Simulation summary

an extra O atom in amorphous W2N, in one cell, at the highest saddle of the easiest endless path, with nearby atoms W 1.92, W 1.94, W 2.19, W 2.23 Å away, without zero-point energy; PBEsol on rescaled r²SCAN geometries (remark: not checked against measurements; a site's energy may be too low, if the glass itself settled; a cell of the glass isn't fully settled; the settled glass's own saddles weren't calculated, which makes the barrier unsure; a most stable site has a host atom moved to another place, and a lower one may have been missed; for H in metallic glasses such barriers are mostly above the measured ones; a learned potential made the glass); Ea for diffusion 3.67 eV